Calculations on vacancy-trapped fluorine in Ru (space group P6$_3$/mmc) (F next to 3 Ru, including the vacancy's formation, F taken from HF with release of H2) with r2SCAN+rVV10 on rescaled r2SCAN geometries (remark: not checked against measurements) yield an E$_{sol}$ (no ZPE) of 4.53 eV and a heat of solution with the ZPE correction calculated in r2SCAN of 4.47 eV.
With PBEsol on r2SCAN geometries, we obtain for the W$_{Si}$ defect in Ti$_5$Si$_3$ (space group P6$_3$/mcm) (remark: not checked against measurements) a heat of solution of tungsten (references: bulk W and bulk Si) of 3.49 eV.
Calculations on one H2O molecule in x = 1.5 composition of a-SiOₓ modeled by Si$_{44}$O$_{66}$ (at one cell's lowest site, centred 2.77 Å from the nearest atom of the undisturbed glass, closest contact H to O 1.92 Å) with rev-vdW-DF2 on r2SCAN+rVV10 geometries (remark: not checked against measurements; the glass is a bond-switching model) yield a binding energy of the dissolved species in the host (free gas as zero, negative if bound) of -0.59 eV.
With r2SCAN+rVV10 on r2SCAN geometries, we obtain for interstitial Cs in a-SiN:H with 20 at.% H (charge +1, Fermi level at mid-gap, mean over cells' lowest sites) (remark: not checked against measurements; the glass is a bond-switching model; the glass settled further in some cells; the guest binds to a flaw of the glass in some cells) a solution energy with bulk cesium as the reference state of -1.16 eV and a solution energy (atomic Cs reference) of -1.93 eV.
With RPBE on rescaled r2SCAN geometries, we obtain for O trapped at a vacancy of Ni in NiAl (space group Pm-3m) (O next to 4 Al and 1 Ni, including the vacancy's formation, O taken from H2O with release of H2, removed Ni referred to the pure element) (remark: not checked against measurements) an E$_{sol}$ (no ZPE) of 1.86 eV and a heat of solution with the ZPE correction calculated in r2SCAN of 1.64 eV.
Calculations on the Li$_{Ta}$ defect in TaC (space group Fm$\bar{3}$m) with PBEsol on r2SCAN geometries (remark: not checked against measurements; may not be converged with the cell's size) yield a heat of solution of lithium (references: bulk Li and bulk Ta) of 1.83 eV.
With r2SCAN+rVV10, we obtain for one H2 molecule in amorphous Si2N2O (at one cell's lowest site, centred 2.46 Å from the nearest atom of the undisturbed glass, closest contact H to O 2.21 Å) (remark: not checked against measurements; a learned potential made the glass) a binding energy of the dissolved species in the host (free gas as zero, negative if bound) of 0.03 eV and a vibrational zero-point contribution to the solution energy E$_{sol}$ of 0.13 eV.
With RPBE on r2SCAN geometries, we obtain for the Cu$_{i}$ defect in TiN (space group Fm$\bar{3}$m) (remark: not checked against measurements) an impurity formation energy of Cu with μ_Cu = E$_{bulk}$(Cu) of 7.45 eV.
With RPBE on r2SCAN geometries, we obtain for the Ag$_{W}$ defect in W$_2$C (space group P$\bar{3}$1m) (remark: not checked against measurements) a heat of solution of silver (references: bulk Ag and bulk W) of 2.47 eV.
Calculations on an extra Ru atom in amorphous fluorosilicate glass (SiOF) with 7% F (charge +3, Fermi level at mid-gap, mean over cells' lowest sites) with PBEsol on r2SCAN geometries (remark: not checked against measurements; the glass is a bond-switching model) yield a solution energy with bulk ruthenium as the reference state of 11.31 eV and a solution energy (atomic Ru reference) of 3.54 eV.
With DD-PBE0 on r2SCAN geometries, we obtain for Al interstitial in a-AlN (charge +1, Fermi level at mid-gap, mean over cells' lowest sites) (remark: not checked against measurements; a learned potential made the glass; an electronic state is unsure) a solution energy (atomic Al reference) of -3.63 eV.
Calculations on the Cu$_{i}$ defect in TaN (space group P$\bar{6}$m2) with optB86b-vdW on r2SCAN geometries (remark: not checked against measurements) yield an impurity formation energy of Cu with μ_Cu = E$_{bulk}$(Cu) of 7.69 eV.
Calculations on an interstitial Ru atom in a-SiOₓ (x = 1.5) (charge 0, mean over cells' lowest sites) with DD-PBE0 on r2SCAN geometries (remark: not checked against measurements; the glass is a bond-switching model) yield a solution energy (atomic Ru reference) of -3.41 eV.
Calculations on one NH3 molecule in a-SiO$_2$ with OH:Si = 1:6 (Si$_{36}$O$_{75}$H$_6$ cell) (at one cell's lowest site, centred 1.99 Å from the nearest atom of the undisturbed glass, closest contact N to H 1.57 Å) with rev-vdW-DF2 on r2SCAN+rVV10 geometries (remark: not checked against measurements; the glass is a bond-switching model) yield a binding energy of the dissolved species in the host (free gas as zero, negative if bound) of -0.69 eV.
With r2SCAN+rVV10, we obtain for one triplet O2 molecule in Si$_{30}$C$_{10}$O$_{55}$H$_{30}$ model of organosilicate glass (SiCOH) with a methyl-to-silicon ratio of 1:3 (at one cell's lowest site, centred 2.75 Å from the nearest atom of the undisturbed glass, closest contact O to H 2.55 Å) (remark: not checked against measurements; the glass is a bond-switching model; the search can miss sites where the gas takes an electron or reacts) a binding energy of the dissolved species in the host (free gas as zero, negative if bound) of -0.25 eV and a vibrational zero-point contribution to the solution energy E$_{sol}$ of 0.02 eV.
With r2SCAN+rVV10 on r2SCAN geometries, we obtain for Na interstitial in a-Al$_3$O$_3$N (charge +1, Fermi level at mid-gap, mean over cells' lowest sites) (remark: not checked against measurements; a learned potential made the glass; the glass settled further in some cells) a solution energy with bulk sodium as the reference state of -1.09 eV and a solution energy (atomic Na reference) of -2.22 eV.
With rev-vdW-DF2 on r2SCAN+rVV10 geometries, we obtain for one He atom in amorphous ZrSiO4 (at one cell's lowest site, centred 2.53 Å from the nearest atom of the undisturbed glass, closest contact He to O 2.56 Å) (remark: not checked against measurements; a learned potential made the glass) a binding energy of the dissolved species in the host (free gas as zero, negative if bound) of 0.06 eV.
Calculations on Hf interstitial in a-Ta$_4$N$_5$ (relaxed from the largest voids, mean over sites) with RPBE on r2SCAN geometries (remark: not checked against measurements; a learned potential made the glass; the glass settled further at some sites) yield a solution energy with bulk hafnium as the reference state of -0.96 eV.
Calculations on Cl trapped at a vacancy of Al in IrAl (space group Pm-3m) (Cl next to 8 Ir and 6 Al, including the vacancy's formation, Cl taken from Cl2 gas, removed Al referred to the pure element) with PBEsol on rescaled r2SCAN geometries (remark: not checked against measurements; the real crystal is probably full of vacancies, unlike this ideal one) yield an E$_{sol}$ (no ZPE) of 5.08 eV and a heat of solution with the ZPE correction calculated in r2SCAN of 5.10 eV.
With rev-vdW-DF2 on r2SCAN+rVV10 geometries, we obtain for one H2O molecule in phosphosilicate glass with one P to eight Si (modelled as Si32P4O74) (at one cell's lowest site, centred 2.53 Å from the nearest atom of the undisturbed glass, closest contact H to O 1.72 Å) (remark: not checked against measurements; the glass is a bond-switching model) a binding energy of the dissolved species in the host (free gas as zero, negative if bound) of -0.53 eV.
With HSE06 on r2SCAN geometries, we obtain for Mo interstitial in a-TiO$_2$ (charge +6, Fermi level at mid-gap, mean over cells' lowest sites) (remark: not checked against measurements; a learned potential made the glass) a solution energy (atomic Mo reference) of -10.75 eV.
Calculations on the Ti$_{Ta}$ defect in TaSi$_2$ (space group P6$_2$22) (rich limits set by the pure elements or spontaneous vacancies, ignoring other compounds) with RPBE on r2SCAN geometries (remark: not checked against measurements) yield a dissolution energy of Ti from bulk Ti (Ta-rich) of -0.37 eV and a dissolution energy of Ti from bulk Ti (Si-rich) of -1.70 eV.
Calculations on Pt on Co's site in CoSi2 (space group Fm-3m) with r2SCAN meta-GGA (remark: not checked against measurements) yield a heat of solution of platinum (references: bulk Pt and bulk Co) of -0.19 eV.
With PBEsol on r2SCAN geometries, we obtain for the Cu$_{Mo}$ defect in MoC (space group P$\bar{6}$m2) (remark: not checked against measurements) a heat of solution of copper (references: bulk Cu and bulk Mo) of 4.16 eV.
With r2SCAN+rVV10 on r2SCAN geometries, we obtain for Li interstitial in a-TiO$_2$ (charge +1, Fermi level at mid-gap, mean over cells' lowest sites) (remark: not checked against measurements; a learned potential made the glass) a solution energy with bulk lithium as the reference state of -3.86 eV and a solution energy (atomic Li reference) of -5.48 eV.
Calculations on an interstitial Mo atom in a-SiOₓ (x = 1.5) (charge +1, Fermi level at mid-gap, mean over cells' lowest sites) with PBEsol on r2SCAN geometries (remark: not checked against measurements; the glass is a bond-switching model; the glass settled further in some cells; this method may prefer other sites) yield a solution energy with bulk molybdenum as the reference state of 4.65 eV and a solution energy (atomic Mo reference) of -2.47 eV.
With r2SCAN meta-GGA, we obtain for Mo interstitial in a-HfSiO$_4$ (charge +2, Fermi level at mid-gap, mean over cells' lowest sites) (remark: not checked against measurements; a learned potential made the glass) a solution energy with bulk molybdenum as the reference state of 1.79 eV and a solution energy (atomic Mo reference) of -3.83 eV.
With HSE06 on r2SCAN geometries, we obtain for an extra Ru atom in amorphous ZrO2 (charge +1, Fermi level at mid-gap, mean over cells' lowest sites) (remark: not checked against measurements; a learned potential made the glass) a solution energy (atomic Ru reference) of -3.69 eV.
With DD-PBE0 on r2SCAN geometries, we obtain for Y interstitial in a-Si$_3$N$_4$ (charge +1, Fermi level at mid-gap, mean over cells' lowest sites) (remark: not checked against measurements; a learned potential made the glass; the guest binds to a flaw of the glass in some cells; the glass settled further in some cells) a solution energy (atomic Y reference) of -5.80 eV.
With r2SCAN+rVV10, we obtain for one Kr atom in SiO$_2$ in the amorphous state (at one cell's lowest site, centred 3.54 Å from the nearest atom of the undisturbed glass, closest contact Kr to O 3.55 Å) (remark: not checked against measurements; a learned potential made the glass) a binding energy of the dissolved species in the host (free gas as zero, negative if bound) of -0.36 eV and a vibrational zero-point contribution to the solution energy E$_{sol}$ of 0.01 eV.
With r2SCAN on r2SCAN+rVV10 geometries, we obtain for one HCl molecule in OSG (SiCOH) with one methyl group per Si atom (modeled as Si$_{22}$C$_{22}$O$_{33}$H$_{66}$) (at one cell's lowest site, centred 2.17 Å from the nearest atom of the undisturbed glass, closest contact H to O 1.88 Å) (remark: not checked against measurements; the glass is a bond-switching model) a binding energy of the dissolved species in the host (free gas as zero, negative if bound) of -0.12 eV.
Calculations on vacancy-trapped sulfur in Mo (space group Im$\bar{3}$m) (S next to 13 Mo, including the vacancy's formation, S taken from S2 gas) with r2SCAN meta-GGA (remark: not checked against measurements) yield an E$_{sol}$ (no ZPE) of 0.79 eV and a zero-point-corrected energy of solution ΔE$_{sol}$ of 0.80 eV.